According to r²SCAN, the (1 1 0) face of tetragonal AuPb3 (I-42m, No. 121) (slab thickness = 8.5 Å) (remark: doubtful: it includes the strain energy of another functional's geometry) has a surface energy of 0.4 J/m2.
At the TASK level, the (0 0 1) face of orthorhombic K2Pd3Te4 (Fmmm, No. 69) (slab thickness = 13.5 Å) shows an IP of 3.4 eV.
According to r²SCAN, triclinic Ga10AlInSb8As4 (P1, No. 1) has a crystallographic density D_x of 5.368 g/cm³, a ⟨d_NN⟩ of 2.551 Å, an a-axis length of 8.521 Å, a b of 9.496 Å, a cell length c of 9.520 Å and an avg. distance from Al to its 4 NNs of 2.605 Å.
According to HSE, O substituting for S (site 4 of 4) in Sc5S7 (C2/m) (1 in 21) (remark: doubtful: it includes the strain energy of another functional's geometry) has a substitution energy of -1.1 eV.
At the r²SCAN level, the (1 0 0) face of tetragonal ordered Mg0.2Hg0.8Se (I-4m2, No. 119) (slab thickness = 4.3 Å) shows a computed E_g (direct) of 1.514 eV.
At the SOGGA level, the (001) surface of CsHg2InSe4 (I222) (13.8 Å film) shows a computed E_g of 1.7 eV.
At the GGA-PBEsol level, antimony replacing phosphorus (SbP) (site 2 of 2) in rhombohedral ZrP (R3m, No. 160) (sublattice concentration 1/14) shows a substitution energy of 2.8 eV.
At the BEEF-vdW level, a (110)-oriented film of SrLa4Ag5 (thickness ≈ 8 Å, Au substituted for the outermost Ag) shows a DOS within ~0.2 eV of E_F of 1.038 states/eV per atom.
At the GGA-PBEsol level, CsCl-type TiRu shows a DOS within ~0.4 eV of E_F of 0.287 states/eV per atom.
According to HSE, a neutral fluorine monovacancy (VF) (site 4 of 4) in orthorhombic GaF3 (Cmcm, No. 63) (24-atom supercell) has a computed maximum gap around the Fermi energy of 4.749 eV, a computed highest occupied to lowest unoccupied eigenvalue gap of 1.262 eV, a total magnetic moment per cell of 1 Bohr magnetons and a largest on-site spin moment of 0.190 Bohr magnetons. In experiments on undoped GaF3 (R-3c), the band gap is 9.8 eV.
At the DFT-LDA level, the (101) surface of Hf5MnRh4 (P4/mmm) (9.4 Å film) (remark: doubtful) shows a DOS within ~0.2 eV of E_F of 0.968 states/eV per atom.
At the PET-OMat-S (machine-learned potential) level, palladium replacing silver (PdAg) (site 2 of 3) in tetragonal Ag3Cu5 (P4mm, No. 99) (sublattice concentration 1/12) shows a substitution energy of -0.6 eV.
According to r2SCAN+rVV10, a neutral chromium monovacancy (VCr) in CaTi2O4-type FeCr2O4 (42-atom simulation cell, with respect to the elemental phases) (remark: doubtful: it includes the strain energy of another functional's geometry) has an E_form of 1.6 eV.
According to HSE, Ru4Ga (I4/m) has a DOS within ~0.4 eV of E_F of 0.822 states/eV per atom.
According to vdW-DF, antimony replacing zinc (SbZn) (12-fold site) in cubic Zr3Zn3N (Fd-3m, No. 227) (sublattice concentration 1/12) (remark: doubtful: it includes the strain energy of another functional's geometry) has a substitution energy of 0.5 eV.
At the MACE-MPA-0 (machine-learned potential) level, lutetium replacing titanium (LuTi) (11-fold site) in hexagonal Ti2Sn (P63/mmc, No. 194) (sublattice concentration 1/24) shows a substitution energy of 0.6 eV.
At the GGA-PBEsol level, the (1 1 0) face of tetragonal Zr2CoNiSb2 (I-42d, No. 122) (slab thickness = 4.3 Å) shows a vacuum work function of 3.9 eV.
According to AM05, V7Ge (I4/mmm) has a DOS within ~0.2 eV of E_F of 1.379 states/eV per atom.
At the GGA-PBEsol level, rhombohedral YB (R-3m, No. 166) shows a DOS within ~0.4 eV of E_F of 0.718 states/eV per atom.
At the HSE level, the (100) surface of Hf2AlSi2 (Immm) (3.8 Å film) (remark: doubtful: the cells may differ in a second way, such as a distortion that only some of them made, so their differences needn't come from the stated change) shows a DOS within ~0.2 eV of E_F of 0.519 states/eV per atom.
At the r2SCAN+D3(BJ)-ATM level, a sheet of InSbSe3 (P3m1) (1 layer) (remark: doubtful) shows an electron affinity (EA) of 4.4 eV.
According to r2SCAN+SOC, Ag substituting for Ni in Ti2MnIr2NiAl2 (P-4m2) (1 in 4) has a DOS within ~0.4 eV of E_F of 0.374 states/eV per atom.
At the HSEsol level, monoclinic In2Al2N3Sb (Pm, No. 6) shows a DOS within ~0.4 eV of E_F of 0.107 states/eV per atom.
At the r²SCAN level, the (10-10) surface of Eu2PBr (R-3m) (7.3 Å film) shows a computed E_g of 0.0 eV.